Calculated properties

HSE06 on r²SCAN geometries gives an O atom (of a hydroxyl; neighbours Zn at 2.02 Å (which has 4 O), In at 2.10 Å (4 O), Zn at 2.34 Å (5 O); H at 1.009 Å; 1.01 Å from the defect) at interstitial H (charge -1; as a hydroxyl; nearest metals In at 2.5 Å, Zn at 2.7 Å, Zn at 2.7 Å, Zn at 2.7 Å and Zn at 2.7 Å) in amorphous In-Ga-Zn oxide (In:Ga:Zn = 1:1:4) (remark: such values missed their lab check; a learned potential made the glass; metals trap two of the electrons, and in HSE06 such forms are almost never as stable as charge +1; includes a lasting rearrangement of the glass; the sign means little, as η is near 1) a quadrupole coupling C_Q of ¹⁷O of 4.84 MHz and a field-gradient asymmetry η of 0.85. r²SCAN+rVV10 predicts that undoped tetragonal ZrO$_{2}$ (P42/nmc) with charge-uncompensated vacancies on 1.56% of O sites (sharing the in-plane lattice of the polar phase's (111) film at -2% biaxial strain, in the orientation where its own energy is lowest, Zr$_{32}$O$_{63}$ computational cell) has an effective coordination number of Zr of 6.6, a mean bond length of Zr of 2.148 Å, an effective coordination number of O of 3.3 and a mean bond length of O of 2.147 Å. RPBE//rev-vdW-DF2 gives NH(ads) on RhAl(110), mixed Al–Rh termination (A = 1.01 nm²) (remark: not checked against measurements) a mean formation energy per adsorbate (1.0 per nm², against NH3(g) and H2(g)) of 0.25 eV, a mean formation energy per adsorbate (4.0 per nm², against NH3(g) and H2(g)) of 0.26 eV, a mean formation energy per adsorbate (5.9 per nm², against NH3(g) and H2(g)) of 0.31 eV and a mean formation energy per adsorbate (7.9 per nm², against NH3(g) and H2(g)) of 0.43 eV. HSE06 on r²SCAN geometries gives an O atom (bonded to 4 In at 2.16 to 2.29 Å) in amorphous indium gallium zinc oxide with an atomic ratio of In:Ga:Zn = 3:1:1 (defect-free, melt-quenched sample 4) (remark: such values missed their lab check; a learned potential made the glass) a quadrupole coupling C_Q of ¹⁷O of 1.99 MHz. r²SCAN+rVV10 gives IL-type (ilmenite) SrHfO$_{3}$ (space group R$\bar{3}$, zero stress) (remark: not checked against measurements; the ilmenite-type cell's phonons weren't tested) a shortest lattice constant of 5.634 Å, a middle lattice constant of 5.634 Å, a longest lattice constant of 15.973 Å, a volume per formula unit of 73.19 Å³ and a largest displacement from an ideal site of 0.11 Å. LAK ΔSCF on r²SCAN geometries gives an O atom (neighbours In at 2.10 Å (which has 6 O), In at 2.11 Å (5 O), Zn at 2.14 Å (4 O), In at 2.18 Å (4 O); 2.7 Å from the defect) at an O vacancy (charge 0; the missing O was bonded to 3 In and 1 Zn; nearest metals Zn at 1.9 Å, In at 2.0 Å, In at 2.1 Å, In at 2.3 Å and In at 3.7 Å) in amorphous indium gallium zinc oxide with an atomic ratio of In:Ga:Zn = 4:1:1 (remark: not checked against measurements; a learned potential made the glass; it may ionize in a larger cell) a core-level O 1s binding-energy shift (relative to its element's mean in the defect-free film) of 0.09 eV. PBEsol (partly with r²SCAN force constants) gives alpha-Al2O3 [R-3c] a highest phonon frequency of 26.0 THz, a direction-averaged slow transverse sound speed of 6.07 km/s, a direction-averaged fast transverse sound speed of 6.51 km/s and a direction-averaged longitudinal sound speed of 10.7 km/s. ωB97M-V//r²SCAN+rVV10 with a CCSD(T) cluster correction gives the reaction N-H* + SiMe(NMe2)3 → N-SiMe(NMe2)2* + HNMe2 (first ligand exchange) on β-Si$_{3}$N$_{4}$(0001) substrate with reactive-site densities of 6.0 NH$_{2}$/nm² and 6.0 NH/nm² (surface supercell of 1.50 nm²) (remark: not checked against measurements) an adsorption energy before reaction (negative if bound) of -0.70 eV, a reaction energy (from the separated reactants to the separated products) of -0.46 eV, a reaction energy (from the separated reactants to the adsorbed products, before desorption) of -0.83 eV and a desorption energy of the gaseous product of 0.37 eV. HISS predicts that hydrogen interstitial (H_i) in a-In-Ga-Zn-O with In:Ga:Zn = 2:1:1 (structure 1, 171 atoms per cell, E$_{F}$ = E$_{C}$, μ = ½E(H$_{2}$)) (remark: a learned potential made the glass; not checked against measurements; includes a lasting rearrangement of the glass) has a formation energy at the most stable site (charge -1, as a hydroxyl beside two trapped electrons) of -0.21 eV. r²SCAN ΔSCF predicts that an O atom (neighbours Zn at 1.92 Å (which has 4 O), Zn at 2.02 Å (4 O), In at 2.13 Å (6 O), Zn at 2.45 Å (5 O); 2.28 Å from the defect) at an O vacancy (charge 0; the missing O was bonded to 1 In and 3 Zn; nearest metals In at 1.5 Å, Zn at 1.7 Å, Zn at 2.4 Å, Zn at 2.4 Å and In at 3.4 Å) in a-InZnO (In:Zn = 1:1) (remark: not checked against measurements; a learned potential made the glass) has a core-level O 1s binding-energy shift (relative to its element's mean in the defect-free film) of -0.44 eV. r²SCAN+rVV10 predicts that a surface Ti atom (bonded to 5 Si, and to Cl of the adsorbate; 0.1 Å above the adsorbate-free surface's top heavy atom) beside reacted HCl (split into Cl (on Ti) and H (on Si and Ti)) on clean C54-TiSi$_{2}$(001) (adsorption density 0.64 nm⁻²) (remark: the thin slab distorts; the surface is metastable, as it has a lower form; includes a rearrangement of the slab; other products may be lower) has a shortest bond length Ti-Si of 2.62 Å, a longest bond length Ti-Si of 2.80 Å and a bond length Ti-Cl (to the adsorbate) of 2.49 Å. ωB97M-V//ωB97X-D3(BJ) predicts that gaseous TaMe2⁺ (cation of: dimethyltantalum) has a ground-state spin multiplicity of 3. DFT (r2SCAN) gives an In atom (neighbours O at 2.01, 2.11, 2.14, 2.16, 2.29 and 2.45 Å; nearest metal Ga at 3.10 Å; 2.45 Å from the defect) at an O vacancy (charge +2; the missing O was bonded to 1 In and 2 Ga; nearest metals Ga at 1.9 Å, In at 2.5 Å, Ga at 2.7 Å, In at 3.4 Å and Ga at 3.5 Å) in a-InGaO (In:Ga = 1:1) (remark: not checked against measurements; a learned potential made the glass; includes a lasting rearrangement of the glass; without the cell's charged background, about 0.2 eV higher per unit of positive charge; with the core hole its sign may differ) an initial-state In 1s binding-energy shift (relative to its element's mean in the defect-free film) of 0.14 eV and an initial-state In 1s binding-energy shift (relative to the same atom without the defect) of 0.46 eV. DFT (PBEsol) gives a cluster of 5 Cu atoms on the bare TiN(100) surface (adsorption only, no surface reaction) (remark: the same calculation in r2SCAN+rVV10 missed its lab check; the flat form isn't level) an energy of the heaped or upright form less the flat-lying form of -0.59 eV. DFT (r2SCAN) predicts that w-GaN:Yb with Yb at 33.3% of cation sites (relaxed lattice parameters and positions (zero stress), one Ga$_{32}$Yb$_{16}$N$_{48}$ SQS, no configurational averaging) (remark: not checked against measurements) has a static permittivity perpendicular to c (at fixed strain) of 10.69 and a static permittivity along c (at fixed strain) of 13.46. r²SCAN+rVV10 predicts that the reaction MoO2Cl2 → MoO2Cl* + Cl* at a full inhibitor layer of 1-hexyne (bound by BuCCH → C6H9* + ½ H2; 5.9 per nm²) on bare Mo(110) slab (supercell area of 1.54 nm²) (remark: not checked against measurements; the inhibitors move aside, over an unknown barrier; the top may be a constrained point on the way into the layer) has a transition-state energy (relative to the separated reactants) of 1.77 eV.